DFT results

We ran DFT (PBEsol) on a neutral Cd antisite on the Mg site (CdMg) in ordered Mg0.4Cd0.6S in #44 (30-atom supercell, referenced to the pure elements) and found that its formation energy is 1.56 eV.

When a neutral Hf antisite on the Ta site (HfTa) in HfTa2Nb3N6 in #187 (48-atom supercell, referenced to the pure elements) is calculated with GAM (remark: doubtful: it includes the strain energy of another functional's geometry), the formation energy is -1.07 eV.